AuLiCu2 (P4/mmm) | PET-OMAD-S (machine-learned potential) | formation energy: -0.19 eV per atom